First-principles data

formula; symmetry; functional; bulk modulus [GPa]
NaLi2LaP2; P-3m1; LDA; 59